According to r2SCAN meta-GGA, the (11-20) surface of V2CoNiSi2 [R-3m] (7.6 Å film) has a theoretical bandgap energy of 0.00 eV. According to PBE0, tetragonal HfTiO4 [I4_1md] has a theoretical bandgap energy of 4.80 eV. As measured, HfTiO4 (orthorhombic, Pbcn) has an optical gap of 3.42 eV (nanostructure, nanocrystalline sputtered film, allowed indirect transition, optical transmission).